DFT results

- CH3C(CH)CC(CH)CH3(a) → CH3C(C)CC(CH)CH3(a) + H(a) on the Ru(10-11) facet: RPBE//rev-vdW-DF2 (remark: not checked against measurements) reaction energy (each species adsorbed separately) -0.24 eV